First-principles data

Task: estimate the r2SCAN-D4//ωB97X-D3(BJ) result for gaseous WF2⁻ (quartet, anion of: tungsten difluoride) (remark: the doublet is spin-contaminated, so the true gap may differ much; a ground state's spin is unsure).
Answer: electronic energy difference E(doublet) − E(quartet) -0.04 eV

Q: What does r2SCAN+rVV10 give for the reaction MoF6 → MoF5* + F* (with one of the surface's O pulled off it and onto the Mo in the product's settled form) on amorphous HfO2 with 6.7 OH per 100 Å² of surface (1.19 nm² supercell) (remark: this method missed its lab check on barriers; a higher saddle may lie on the way; one patch of a glass that a learned potential made; other bonds change too)?
A: The E_TS relative to the separated reactants is -2.12 eV.

Q: What does B2GP-PLYP-D3(BJ)//ωB97X-D3(BJ) give for gas-phase NH2⁺ formation via e⁻ + SnCl2(NH2)2 → SnCl2(NH2) + NH2⁺ + 2e⁻ (remark: not checked against measurements)?
A: The thermochemical onset at 0 K is 14.07 eV.

Q: What does transition-state theory on optB88-vdW//r2SCAN+rVV10 (no better than guessing on published processes) give for the initial uptake of tricarbonyl(trimethylenemethane)ruthenium after the inhibitor trichloro(propyl)silane (100 Pa; a full layer wherever it stays) on uncovered TiN(100) compared with amorphous SiO2 having an OH density of 4.1 nm⁻² (precursor gas at 10 Pa) (remark: r2SCAN+rVV10 missed its lab check on sticking probabilities; first steps on ideal surfaces, not a film's selectivity; one patch of a glass that a learned potential made; the limits are for a further step that takes 1 s or no time; the reference surface relaxed to a lower form; the slab has a lower form; this approach missed its lab check on selectivity; uptake on TiN(100) is rough)?
A: The log₁₀ of uptake rate on TiN(100) over SiO2 (lower limit, 250 °C) is -7.0, the log₁₀ of uptake rate on TiN(100) over SiO2 (lower limit, 350 °C) is -7.8, the upper end of the estimated range of log10 of the TiN(100)-to-SiO2 uptake rate ratio at 250 °C is -2.6 and the upper end of the estimated range of log10 of the TiN(100)-to-SiO2 uptake rate ratio at 350 °C is -0.2.

Q: What does r2SCAN on r2SCAN+rVV10 geometries give for a Si atom (in a molecule with no bond to the surface; bonded to 3 O and C) of intact adsorbed (3-aminopropyl)triethoxysilane on a-SiO2 functionalized with OH at 4.1 groups/nm² (adsorption density 0.69 nm⁻²) (remark: one small patch, and a learned potential made the glass; the surface is metastable, as it has a lower form)?
A: The Q_Bader of Si (ground state) is 3.09 e, the Bader charge of Si with the core hole (hole charge included) is 2.91 e and the extra electrons in the adsorbate's Bader volumes with the core hole relative to the ground state (overestimate of charge transfer) is 0.06.

Task: estimate the rev-vdW-DF2//r2SCAN+rVV10 result for NH adsorbate on a fluorinated α-Al2O3(0001) slab, 15.3 bridging F atoms/nm² (adsorbed as the whole molecule, 0.73 per square nanometre) (remark: not checked against measurements; at best metastable, as a reacted form is lower in r2SCAN+rVV10).
Answer: ΔE_ads (negative means binding) -0.09 eV

Q: What does HSE06 give for an O vacancy (charge +1; the missing O was bonded to 1 In and 1 Ga; nearest metals Ga at 1.9 Å, In at 1.9 Å, Ga at 2.7 Å, Zn at 3.0 Å and Ga at 3.6 Å) in amorphous In-Ga-Zn oxide (In:Ga:Zn = 1:4:1) (remark: not checked against measurements; a learned potential made the glass)?
A: The energy measured from the midpoint of the two neighbouring charge states' energies (never thermodynamically stable if positive) is 1.20 eV.

Task: estimate the harmonic transition-state theory on RPBE//rev-vdW-DF2 result for the reaction BHOH* → BH* + OH* on Mo(321).
Answer: log10 of the forward rate coefficient in s⁻¹ at 200 °C 8.5, log10 of the forward rate coefficient in s⁻¹ at 300 °C 9.3, log10 of the forward rate coefficient in s⁻¹ at 400 °C 9.9 and log₁₀(k_−1/s⁻¹), reverse step, per site with θ = 1 for each reacting adsorbate, T = 300 °C 3.0

Task: estimate the harmonic transition-state theory on r2SCAN+rVV10//rev-vdW-DF2 result for the reaction Rh(acac)2* + H* → Rh(acac)* + Hacac* on Rh(111) (Hacac: acetylacetone (enol), acac: acetylacetonate) (remark: the same calculation in rev-vdW-DF2 missed its lab check on barriers; only an estimate, as no saddle converged; the slab's lower magnetic state isn't used).
Answer: log10(k_f/s⁻¹) at 200 °C, per site at unit coverages -6.8, log10(k_f/s⁻¹) at 300 °C, per site at unit coverages -2.9, log10(k_f/s⁻¹) at 400 °C, per site at unit coverages -0.1 and log₁₀(k_−1/s⁻¹), reverse step, per site with θ = 1 for each reacting adsorbate, T = 300 °C 6.5

Q: What does r2SCAN give for an O atom (of a hydroxyl; neighbours In at 2.09 Å (which has 5 O), Zn at 2.21 Å (5 O), In at 2.24 Å (6 O); H at 1.005 Å; 1.0 Å from the defect) at interstitial H (charge +1; as a hydroxyl; nearest metals In at 2.5 Å, In at 2.7 Å, In at 2.7 Å, Zn at 2.8 Å and Zn at 2.9 Å) in non-crystalline In-Zn oxide of metal composition In:Zn = 1:1 (remark: such values missed their lab check; a learned potential made the glass; includes a lasting rearrangement of the glass; the sign means little, as η is near 1)?
A: The nuclear quadrupole coupling constant C_Q of ¹⁷O is 4.58 MHz and the EFG asymmetry parameter η is 0.81.

Task: estimate the r2SCAN+rVV10+SOC result for In adsorbed on free-standing monolayer 1T-PtSe2 (remark: such values missed their lab check).
Answer: (+/0) level relative to the valence band maximum 0.89 eV, donor ionization energy (+/0) 0.51 eV, (+1/0) charge transition level relative to the vacuum level -4.87 eV, acceptor ionization energy (0/-) 1.65 eV, (0/-) level's depth below the conduction band minimum -0.25 eV and (0/-1) charge transition level relative to the vacuum level -4.11 eV

Task: estimate the RPBE result for Cu diffusion along the Σ3 (112)[1-10] symmetric tilt grain boundary in fcc Al (remark: the same calculation in r2SCAN missed its lab check; may depend on the cell's width).
Answer: migration barrier of the Cu_Al–V_Al complex in the [1-10] direction 0.69 eV

Q: What does ωB97M-V//ωB97X-D3(BJ) give for gaseous CHF2CFCF3 (remark: not checked against measurements)?
A: The adiabatic ionization energy (AIE) is 9.64 eV.

Task: estimate the PBE0-D3(BJ) on r2SCAN+rVV10 geometries result for one Xe atom in amorphous Si4O5N2 (at one cell's bottleneck, in a ring of 9 Si, 2 N and 7 O atoms, centred 1.84 Å from the nearest atom of the undisturbed glass, closest contact Xe to O 2.61 Å) (remark: not checked against measurements; a learned potential made the glass).
Answer: percolation barrier for permeation through the glass, measured from the free gas 4.70 eV and overall diffusion barrier along the optimal minimum-energy path (MEP) through the glass, referenced to the lowest-energy site 4.47 eV

Q: What does transition-state theory on HSE06-D3(BJ)//r2SCAN+rVV10 give for the reaction Ru(C6H6)(chd) → Ru(C6H6)* + chd (Ru(C6H6)(chd) = (benzene)(1,3-cyclohexadiene)ruthenium) on AlN(0001) slab in which three of every four top aluminum atoms carry NH2 and the fourth carries NH3 (lateral cell area 1.00 nm², under 10 Pa of gas) (remark: not checked against measurements; the polar slab has an unscreened field)?
A: The activation energy from the local Arrhenius slope for gaseous product desorption at 250 °C is 0.59 eV and the log10 k_des (k_des in s⁻¹) for the gaseous product at 250 °C is 10.7.

Task: estimate the PBEsol + Boltzmann transport with a constant mean free path result for LaMgGa [P-62m] (DFT-r2SCAN optimised crystal structure) (remark: the same calculation in r2SCAN missed its lab check; so anisotropic that a polycrystal's value can lie far from the mean).
Answer: effective carrier density derived from the magnitude of the averaged Hall coefficient at 295 K 0.219 ×10²² cm⁻³ and Hall mobility at 295 K divided by the mean free path in nm 3.04 cm2/V·s